According to r²SCAN on HSE06 geometries, a complex of a fluorine dopant on an oxygen site and an arsenic dopant on a silicon site in quartz (SiO2) [P3_221] (charge -1, spin 1/2, about C1 symmetry, nucleus: O with 1 Si at 1.58 Å and 1 As at 2.04 Å, 2.04 Å from the atom with the most spin) (remark: this charge is never the stable one) has a net spin on the atom (in its Voronoi cell) of 0.074 electrons.